Computed values

In<sub>8</sub>SbAs<sub>7</sub> (F-43m, No. 216) by Boltzmann equation in r2SCAN (remark: without scattering by electrons) → ratio of the best direction's lattice thermal conductivity to the worst's at 300 K by the Boltzmann equation in r2SCAN 1.00, lattice thermal conductivity in its worst direction at 300 K by the Boltzmann equation in r2SCAN 16.32 W/(m K), mean lattice thermal conductivity at 300 K by the Boltzmann equation in r2SCAN 16.32 W/(m K), mean lattice thermal conductivity in r2SCAN at 300 K in grains of 20 nm 2.54 W/(m K)
Mg4ZnSe5 (Cmc21) by G₀W₀@r2SCAN (with r2SCAN's spin-orbit coupling added) → calculated least direct gap by G0W0 with spin-orbit coupling 4.02 eV, calculated excess of the least direct gap over the band gap by G0W0 with spin-orbit coupling 0.00 eV
TiS5 (Cmcm) by r2SCAN+D4 → energy of formation -0.67 eV/atom
Cu<sub>2</sub>BeSiTe<sub>4</sub> (I-42m, No. 121) by AMSET without the carriers' screening of phonons (r2SCAN's bands fitted to HSE06's, with spin-orbit coupling) → Seebeck coefficient with 10¹⁹ electrons per cm³ at 600 K by AMSET -286 μV/K, rate at which polar phonons scatter electrons in the pure crystal at 600 K 18.9 per ps, share of polar phonons in the pure crystal's scattering of electrons at 600 K 80 %, conductivity with 10¹⁹ electrons per cm³ at 600 K by AMSET 204 S/cm
HfTi<sub>3</sub>N (Pm, No. 6) by r2SCAN → volume 15.5 Å³/atom
RbInBr<sub>4</sub> (Pnna, No. 52) by a calculation of effective masses (r2SCAN on HSE06's structure, without spin-orbit coupling) → holes' distance to the next band at their edge 0.08 eV
Sr7Au5 (C2/m) by r2SCAN+rVV10 → resistivity times mean free path 35.9 10⁻¹⁶ Ω m², resistivity times mean free path, along the best axis 32.4 10⁻¹⁶ Ω m², resistivity times mean free path, along the worst axis 39.7 10⁻¹⁶ Ω m², spin polarisation of the current, negative for the minority spin 0.00 %
Ni (Fm-3m) by r2SCAN → density 9.26 g/cm³, energy above competing phases 0 meV/atom, cohesive energy 4.65 eV/atom, states at Fermi level 1.18 per eV per atom; vs expt.: density 8.9 g/cm³ (cubic, 293 K), cohesive energy 4.46 eV per atom
TiV<sub>3</sub>O<sub>9</sub> (C2/m, No. 12) by r2SCAN+U (remark: the magnetic order is undecided) → net moment 0.08 μB/atom
Nb<sub>2</sub>Se<sub>9</sub> (P-1, No. 2) by r2SCAN's bands fitted to HSE06's (with spin-orbit coupling) → band gap of the bands used, in HSE06 with spin-orbit coupling 1.48 eV
Y<sub>7</sub>In<sub>3</sub>N<sub>2</sub> (I4/mmm, No. 139) by PBEsol → shear modulus 43 GPa, Young's modulus 109 GPa
Sc3GaN2 (P63/mmc) by PBEsol → logarithmic mean energy of the phonons that couple 10.5 meV, London penetration depth without defects 63 nm, coherence length without defects 173 nm, spread of the superconducting gap over the Fermi surface 252 %, product of λ and the phonons' mean square energy 345 meV²